First-principles data

formula  symmetry  functional  near-Fermi-level density of states (DOS, window half-width ≈ 0.4 eV) [states/eV per atom]
Mo3SnS7Te  P3m1, #156  optB88-vdW  0.097